Calculated properties

GAM predicts that F substituting for O in Zr3NbO (R-3m) (1 in 7) (remark: doubtful: it includes the strain energy of another functional's geometry) has a substitution energy E_sub of 1.71 eV.

MS-B86bl gives Hg2Se4TeZn3 (#160) a theoretical E_g of 0.00 eV.

HSE12s+SOC gives a (10-11)-oriented surface of O3OsTl (#148) (9.0 Å thick film) an electron affinity χ of 3.75 eV.

BEEF-vdW gives neutral V_Ba in Ba4Pd3 (#220) (supercell of 28 atoms, under barium-rich conditions) (remark: doubtful: it includes the strain energy of another functional's geometry) a ΔE_f of 1.34 eV.